Simulation summary

Hf3N4 (space group C2/m), (001) surface, 5.4 Å film by GGA-PBEsol -> IP 5.01 eV
Ca$_{2}$Pd$_{4}$SnSi$_{3}$ (space group P-4m2, no. 115), indium replacing tin (In$_{Sn}$), 1-in-4 replacement by HSE -> density of states N(E) averaged over approximately E$_{F}$ ± 0.4 eV 0.371 states/eV per atom
PtBi2Se (space group R-3m) by r²SCAN+SOC (remark: doubtful: it includes the strain energy of another functional's geometry) -> E$_{form}$ -0.14 eV atom⁻¹
SmBi2O4Cl (space group P4/mmm) by HSE (remark: doubtful: the run may have ended in a false, metastable or unconverged electronic or spin state) -> density of states N(E) averaged over approximately E$_{F}$ ± 0.4 eV 0.268 states/eV per atom, spin polarization near the Fermi level 99.99 %
Ti3FeIr2 (space group P4/mmm), (110) surface, 8.2 Å film by r²SCAN (remark: doubtful) -> magnetic moment 0.20 μB per atom
SrCu2O3 (space group Pmmn) by SevenNet-0 (machine-learned potential) -> volume per atom 13.6 Å³/atom
Ru$_{5}$Rh(010) surface (space group Cm, no. 8), film thickness 6.7 Å by HSE -> E$_{vac}$ − E$_{F}$ 4.48 eV
HfH2S2 (space group C2/m) by rev-vdW-DF2 -> volume per atom 19.7 Å³/atom